Calculated properties

Formula & Space group & System & Functional & Remark & Result \\
\hline
cubic CaF2 & Fm-3m & substitutional O impurity at the F site, N↑ − N↓ equivalent to 1 μB at q = +2 and 0 μB at q = +1 & r2SCAN & one charge would lose its carrier to a band; this method missed its lab check & transition level ε(+/2+) measured from the VBM -0.06 eV; transition level ε(+/2+) measured down from the CBM 8.09 eV \\
amorphous gallium-zinc oxide (1:1 Ga:Zn) & - & H atom (of a hydroxyl; nearest O at 0.979 and 1.90 Å; its O has Zn at 1.96 Å (which has 4 O), Zn at 2.04 Å (4 O), Zn at 2.12 Å (4 O)) at interstitial H (charge +1; as a hydroxyl; nearest metals Zn at 2.4 Å, Zn at 2.4 Å, Zn at 2.6 Å, Ga at 2.7 Å and Zn at 2.7 Å) & r2SCAN & such values missed their lab check, which had only other elements; a learned potential made the glass; includes a lasting rearrangement of the glass & ²H C_Q 0.251 MHz; quadrupole asymmetry parameter η 0.06 \\
individual Re atom on an uncovered RuAl(110) substrate & - & - & transition-state theory on RPBE with rev-vdW-DF2's prefactor & the same calculation in r2SCAN+rVV10 missed its lab check on barriers & single-path hopping rate in the most favourable direction at 25 °C 7.3e-11 s⁻¹; single-path hopping rate in the most favourable direction at 100 °C 2.4e-06 s⁻¹; single-path hopping rate in the most favourable direction at 250 °C 0.35 s⁻¹; single-path hopping rate in the most favourable direction at 400 °C 250 s⁻¹ \\
hydroxylated monoclinic HfO2(-111) with terminal and bridging OH densities of 2.3 and 2.3 nm⁻² respectively & - & band of the Hf-O stretch of OH bonded to two Hf (one mode per cell) at the reacting site after the step O-H* + MoOCl4 → O-MoOCl3* + HCl, 1.3 nm² per periodic cell & r²SCAN+rVV10 & other bonds also changed, which the equation doesn't show; the product may have lower forms & average length of the stretching bonds 2.067 angstrom; Cartesian spring constant between the bonded atoms along the internuclear axis 9.3 eV/Å² \\
wurtzite GaN & P63mc & substitutional S impurity at the N site paired with a substitutional Li impurity at the Ga site, charge 0, spin 1/2, about Cs symmetry, nucleus: N with 4 Ga at 1.94 to 1.96 Å, 3.0 Å from the atom with the most spin, mean of 2 alike & r²SCAN on HSE06 geometries & in a test radical the isotropic part was over 25% off the all-electron value & isotropic ¹⁴N hfcc 4.29 MHz; ¹⁴N anisotropic hyperfine constant b (A∥ = a + 2b) 2.73 MHz \\
amorphous SiO2 with 4.1 F per nm² & - & etch step (*O)SiF3 + Cl(g) → *O• + SiClF3(g) (Cl• breaking the last Si-O back bond, from the Si side; once the site has reacted with 1 HF), at a site where one Si atom starts bonded to F at 1.56, F at 1.56, F at 1.57, O at 1.60 Å, 1.45 nm² cell & ωB97M-V//r²SCAN+rVV10 with a CCSD(T) cluster correction & this method missed its lab check on barriers; one patch of a glass that a learned potential made; one site of one small amorphous model; semilocal DFT tends to lower or remove radicals' barriers; the surface is metastable, as it has a lower form; without the halogen atom's spin-orbit coupling & saddle-point energy relative to the separated reactants 1.41 eV \\
the reaction Ru(cymene)(tmm)* → Ru(cyclo[C(C(CH3)2)CHCHC(CH3)CHCH])(tmm)* + H* on Ru(0001) precovered with 10.1 H per nm² & - & 1.59 nm² cell, cymene: p-cymene, tmm: trimethylenemethane & harmonic transition-state theory on optB88-vdW//rev-vdW-DF2 & the same calculation in rev-vdW-DF2 missed its lab check on clean surfaces' barriers; the search may have missed a lower arrangement of the layer; any barrier to entering the layer is left out; may be too fast, as any rise to the separated fragments isn't counted & log10(s_r) at 300 °C, with s_r the reactive sticking coefficient without blocking by the layer 0.0 \\
the gas-phase reaction Zr(OMe)4(NMe3) → Zr(OMe)4 + NMe3 & - & - & ωB97M-V//PBE0-D3(BJ) & not checked against measurements & reaction Gibbs energy, Δ_rG, at T = 298 K and p = 1 bar 26 kJ mol⁻¹; reaction Gibbs energy, Δ_rG, at T = 500 K and p = 1 bar -6 kJ mol⁻¹; reaction Gibbs energy, Δ_rG, at T = 700 K and p = 1 bar -38 kJ mol⁻¹ \\
zinc blende BeO with Mg on 16.7% of the cation sites & - & stress-free, one quasi-random Be40Mg8O48 cell & PBEsol & not checked against measurements & cell parameter a 3.928 angstrom \\
Ruddlesden-Popper Ba4Hf3O10 & - & (001) film at +2% biaxial strain, space group Cmce & PBEsol & not checked against measurements; functionals give different space groups & strain energy with respect to the stress-free structure 197.5 meV per formula unit; average in-plane normal stress (positive in tension) 5.8 GPa \\
clean Ge(001)-2×1 & - & band of the scissor of AsH2 bonded to Ge (one mode per cell) at the reacting site after the step AsH3(g) → AsH2* + H* (at the two atoms of one dimer (bare Ge and bare Ge)), 2.6 nm² cell & rev-vdW-DF2 & the product may have lower forms & wave number (harmonic) 941 cm-1 \\
reaction Ti(Cp)* + H* → Ti* + CpH* on Si/Ti-terminated Ti5Si3(0001) & - & - & optB88-vdW//rev-vdW-DF2 & the same calculation in rev-vdW-DF2 missed its lab check; the program warned about an electronic state; the path's real top is probably higher; only an estimate, as no saddle converged & reaction barrier referenced to the separately adsorbed reactants 3.08 eV \\
gaseous Ru(CO)2(PF3) & - & name: dicarbonyl(trifluorophosphine)ruthenium & binary-encounter-Bethe (BEB) theory on G0W0 levels//ωB97X-D3(BJ) & not checked against measurements & σ_ion (total, electron impact, 8 eV) 0.0205 Å²; σ_ion (total, electron impact, 10 eV) 0.634 Å²; σ_ion (total, electron impact, 12 eV) 1.58 Å²; σ_ion (total, electron impact, 15 eV) 2.91 Å²; σ_ion (total, electron impact, 20 eV) 5.95 Å²; σ_ion (total, electron impact, 30 eV) 11.4 Å² \\
SiH3Cl(ads) → SiH2Cl(ads) + H(ads) on MoSi2(112) (tetragonal, Si termination, F precoverage 16.9 nm⁻²) & - & slab cell with a surface area of 1.24 nm² & harmonic transition-state theory on optB88-vdW//rev-vdW-DF2 & the same calculation in rev-vdW-DF2 missed its lab check on clean surfaces' barriers; the layer has a lower arrangement that the search missed; the surface itself rearranges; the layer rearranges into a higher form than its reference, and a lower one may exist; may include a further rebuilding of the surface & log10(s_r) at 300 °C, with s_r the reactive sticking coefficient without blocking by the layer -16.2 \\
hydroxyl-terminated wurtzite ZnO(0001) with bridging OH at a surface density of 5.6 nm⁻² & - & Ta atom (in Cl4Ta; bonded to 4 Cl, and to 2 O of the surface) of reacted TaCl5 (split into Cl4Ta (on O and Zn) and Cl (on Zn)), θ = 0.92 nm⁻² & HSE06 ΔSCF on r²SCAN+rVV10 geometries & not checked against measurements; the slab has an unscreened polarization field; other products may be lower; less sure, as electrons probably drifted into a level that the hole pulls down; less sure for a transition metal in a compound & Ta 4f7/2 binding energy shift relative to Ta bonded to 5 Cl in gas-phase TaCl5 -4.24 eV \\
diamond cubic Si & - & substitutional K dopant, neutral, off-center K, 1 unpaired electron, defect concentration 1×10²⁰ cm⁻³ & r²SCAN + T-matrix and Boltzmann transport & this method missed its lab check; leaves out scattering by the defect's spin or reorientation; rough, as an atom is too loosely held to be harmonic & average phonon-defect scattering rate at 1 THz 0.79 ns⁻¹; average phonon-defect scattering rate at 1.5 THz 66 ns⁻¹; average phonon-defect scattering rate at 2 THz 170 ns⁻¹; average phonon-defect scattering rate at 3 THz 97 ns⁻¹; average phonon-defect scattering rate at 4 THz 200 ns⁻¹; average phonon-defect scattering rate at 6 THz 190 ns⁻¹ \\